DFT results

| Crystal | System | Theory | Remark | Uncorrected ΔE_red (stoichiometric → reduced interface, vs. O2 at 0 K) [eV per O removed] |
|---|---|---|---|---|
| short-circuited TiN(111)/Hf0.5Zr0.5O2(001)/TiN(111) capacitor with a polar Pca2_1 film and N-terminated electrodes | 8 cation planes thick, ordered alloy, rock-salt TiN strained to fit the film, abrupt single-domain model, polarization counted from cubic fluorite, with 1/2 O removed for each outermost cation at its top interface, polarized away from the top interface | r2SCAN+rVV10 | not checked against measurements; an electrode reconstructed in the reference capacitor; includes any change in the interface's reconstruction | 2.25 |
| a shorted capacitor of polar (Pca21) ZrO2 (001) between W(110) electrodes | 8 cation planes thick, bcc W strained to fit the film, abrupt single-domain model, polarization counted from cubic fluorite, with 1/2 O removed for each outermost cation at its top interface, polarized away from the top interface | r2SCAN+rVV10 | not checked against measurements; includes any change in the interface's reconstruction | 4.38 |
| a shorted capacitor of polar (Pca21) Hf0.5Zr0.5O2 (001) between Ta-ended TaN(111) electrodes | 8 cation planes thick, ordered alloy, rock-salt TaN strained to fit the film, abrupt single-domain model, polarization counted from cubic fluorite, with 1 O removed for each outermost cation at its top interface, polarized toward the top interface | LDA on r2SCAN+rVV10 geometries | not checked against measurements; an electrode reconstructed; an electrode reconstructed in the reference capacitor; includes any change in the interface's reconstruction | 5.30 |